* CdSnO3 (cadmium tin oxide) in #12: DFT-r2SCAN mean electronic relative permittivity 4.357, long-wavelength refractive index (mean over directions) 2.087
* KScO2 (potassium scandium oxide) in #129: DFT-r2SCAN lowest optical phonon at the zone centre (negative if imaginary) 104.6 cm⁻¹, mean lattice thermal conductivity at 300 K 5.972 W/(m K), lattice thermal conductivity across the c axis at 300 K 6.966 W/(m K), lattice thermal conductivity along the c axis at 300 K 3.983 W/(m K), mean lattice thermal conductivity at 300 K with a single isotope of each element 5.996 W/(m K)
* Mo-Ru compound Mo3Ru in #71, with the lattice vectors of Nb3Ru: HSEsol+SOC density of states within about 0.2 eV of the Fermi level 0.718 states/eV per atom, mean Fermi velocity 4.990 10⁵ m/s
* KGeAs in P3m1: PBEsol+D3 (remark: without LO-TO splitting) highest zone-center phonon frequency 262 cm-1